Computed values

Q: What does r²SCAN give for a K2MgWO10P2(001) slab (space group P1, triclinic)?
A: The energy of adsorption of H2O at a metal or metalloid ion site is -1.38 eV, the energy of adsorption of NH3 at a metal or metalloid ion site is -1.34 eV and the ΔΔE_ads(H2O − NH3) at a metal/metalloid ion site is -0.04 eV.

Task: estimate the r²SCAN result for a V5Si4(121) slab (space group Pnma, orthorhombic).
Answer: γ_surf 2.09 J m⁻²